When monoclinic Cr2Sc2Ge2C [C2/m, monoclinic] is calculated with DFT-r2SCAN, the formation energy is -0.51 eV/atom.

We ran DFT-r2SCAN on ZrTiB4 [Immm] and found that its L* is 78, its a* coordinate in CIELAB color space is -1, its colour coordinate b* is 5 and its CIE 1976 a,b chroma is 6.

When tetragonal Mg4LaSi2 [P42/mnm, tetragonal] is calculated with DFT-r2SCAN, the L* is 79, the a* coordinate in CIELAB color space is 1, the colour coordinate b* is 3 and the CIE 1976 a,b chroma is 3.

When monoclinic C11H8N2S [P21, monoclinic] is calculated with r2SCAN+rVV10, the elastic modulus c11 is 20.8 GPa, the elastic modulus c12 is 8.3 GPa, the elastic modulus c13 is 7.9 GPa, the elastic modulus c22 is 16.0 GPa, the elastic modulus c23 is 7.6 GPa and the elastic modulus c33 is 17.1 GPa.

We ran r2SCAN+U on BaMnV2O8 [C2/m] and found that its site-projected magnetic moment of Mn is 2.55 Bohr magnetons and its site-projected magnetic moment of V is 0.04 Bohr magnetons.

When marcasite-type RuP2 [Pnnm, orthorhombic] is calculated with DFT-r2SCAN, the Ru 4d electron count per atom (filled states) is 7.3, the mean energy of the filled ruthenium 4d states measured from the valence band edge is -2.67 eV, the P 3p electron count per atom (filled states) is 3.3 and the mean energy of the filled phosphorus 3p states measured from the valence band edge is -3.74 eV.

We ran DFT-r2SCAN on hexagonal Cd2Sm [P6/mmm, hexagonal] and found that its absorptive part of the interband relative permittivity at 0.5 eV is 24, its absorptive part of the interband relative permittivity at 0.75 eV is 22, its absorptive part of the interband relative permittivity at 1 eV is 26, its absorptive part of the interband relative permittivity at 1.25 eV is 21, its absorptive part of the interband relative permittivity at 1.5 eV is 24 and its absorptive part of the interband relative permittivity at 2 eV is 11.

When monoclinic Mo4Nd2LiRbO16 [C2/c, monoclinic] is calculated with DFT-r2SCAN, the O 2p electron count per atom (filled states) is 4.8 and the mean energy of the filled oxygen 2p states measured from the valence band edge is -2.06 eV.

When rhombohedral Ti4CrS8 [R-3m, rhombohedral] is calculated with DFT-r2SCAN, the first-neighbor distance r(Ti–S) is 2.42 angstrom and the first-neighbor distance r(Cr–S) is 2.49 angstrom.

When orthorhombic Ga4AuPtSr2 [Amm2, orthorhombic] is calculated with DFT-r2SCAN, the absorptive part of the interband relative permittivity at 3 eV is 12 and the absorptive part of the interband relative permittivity at 5 eV is 5.2.

We ran DFT-r2SCAN on the Mössbauer hyperfine parameters of 193Ir in tetragonal Ir12Rh3Ni [P4/mmm, tetragonal] and found that its ⟨δ⟩ relative to Ir metal is 0.25 mm/s.

We ran DFT-r2SCAN on BaZn2(PO4)2 [P21/c] and found that its dE_g/dP is 53.8 meV/GPa, its theoretical band gap volume deformation potential is -3.25 eV, its theoretical slope of the minimum direct gap vs. ln(V/V_0) is -3.28 eV and its incompressibility K is 60.5 GPa.